{"formula": "Ga2NiIr2CrTi2", "sg": "P-4m2", "xc": "BEEF-vdW", "DOS near EF (about ±0.2 eV) [states/eV per atom]": 0.559, "spin polarization P close to the Fermi level [%]": -25.39, "largest local spin magnetic moment μ_spin [μB]": 1.649}
{"formula": "Pd4Ag3Al", "sg": "I4/mmm", "xc": "BLYP", "DOS near EF (about ±0.2 eV) [states/eV per atom]": 0.225}